Simulation summary

amorphous InGaZnO4 with 6.9 OH per nm², Cl atom (bonded to Ga of the surface; accepting 2 H bonds from O) of reacted SiCl4 (split into Cl3Si (on O) and Cl (on Ga)), coverage 0.86 per nm² by PBEsol ΔSCF on r²SCAN+rVV10 geometries (remark: not checked against measurements; one small patch, and a learned potential made the glass; the surface is metastable, as it has a lower form; other products may be lower) -> E$_{B}$(Cl 2p3/2) − E$_{B}$(Cl 2p3/2, Cl bonded to Si in SiCl$_{4}$ gas) -3.64 eV